DFT results

formula  space group  system  method  electronic density of states near the Fermi level (within about 0.2 eV) [states/eV per atom]
La2RuFeSi4  Amm2  (010) surface, 4.2 Å film  DFT (r2SCAN)  0.604
LuPtSn  P-62m  (10-10) surface, 6.4 Å film  HISS  0.529